DFT results

Q: What does transition-state theory on r2SCAN+rVV10 give for the reaction O-H* + O-GeF3* → (O)2GeF2* + HF (later ligand exchange; following O-H* + GeF4 → O-GeF3* + HF; the grafted Ge is bonded to one O and one OH of the surface) on amorphous SiO2 with 4.1 OH per nm² (1.45 nm² cell) (remark: this method missed its lab check on barriers; one patch of a glass that a learned potential made)?
A: The log₁₀ of the first-order rate constant for barrier crossing at 100 °C, in s⁻¹ is 1.2, the log₁₀ of the first-order rate constant for barrier crossing at 200 °C, in s⁻¹ is 3.6, the log₁₀ of the first-order rate constant for barrier crossing at 300 °C, in s⁻¹ is 5.1 and the log₁₀ of the first-order rate constant for barrier crossing at 400 °C, in s⁻¹ is 6.2.

Q: What does transition-state theory on HSE06-D3(BJ)//r2SCAN+rVV10 give for the reaction TiCl4 → TiCl3* + Cl* (dissociative adsorption) on clean (-111) face of m-HfO2 (slab area 1.31 nm² per cell) (remark: r2SCAN+rVV10 missed its lab check on barriers)?
A: The log10(k_f/s⁻¹) at 100 °C starting from the adsorbed pre-reaction complex is 7.7, the log10(k_f/s⁻¹) at 200 °C starting from the adsorbed pre-reaction complex is 8.7, the log10(k_f/s⁻¹) at 300 °C starting from the adsorbed pre-reaction complex is 9.3 and the log10(k_f/s⁻¹) at 400 °C starting from the adsorbed pre-reaction complex is 9.7.

Q: What does transition-state theory on RPBE//r2SCAN+rVV10 give for the etch step (*Si)2SiCl2 → the surface without it + SiCl2(g) (SiCl2 leaving; once the site has reacted with 1 HCl) on Si0.5Ge0.5(100)-(2×1), with one Cl on each dimer atom (at the Si that starts bonded to Cl at 2.06, Cl at 2.07, Si at 2.36 and Si at 2.38 Å, whose 2.36 Å bond breaks, whose 2.38 Å bond breaks, 1.22 nm² cell) (remark: r2SCAN+rVV10 missed its lab check on barriers; a lower path may exist; includes the strain of a crowded layer; one random arrangement of the alloy; other bonds change too)?
A: The base-10 logarithm of the rate constant k (s⁻¹) for crossing the activation barrier at 25 °C is -15.0, the base-10 logarithm of the rate constant k (s⁻¹) for crossing the activation barrier at 250 °C is -2.7 and the base-10 logarithm of the rate constant k (s⁻¹) for crossing the activation barrier at 600 °C is 3.9.

Task: estimate the transition-state theory on r2SCAN+rVV10 result for the reaction N-H* + Cu(dmap)2 → N-Cu(dmap)* + Hdmap (first ligand exchange; dmap = 1-dimethylamino-2-propoxo) on β-Si3N4(0001) terminated with 6.0 NH2 and 6.0 NH groups per nm² (periodic surface cell, 1.50 nm²) (remark: this method missed its lab check on barriers; the products lie above the transition state).
Answer: lg(k/s⁻¹), adsorbed state → TS, at 100 °C 1.3, lg(k/s⁻¹), adsorbed state → TS, at 200 °C 3.7, lg(k/s⁻¹), adsorbed state → TS, at 300 °C 5.3 and lg(k/s⁻¹), adsorbed state → TS, at 400 °C 6.4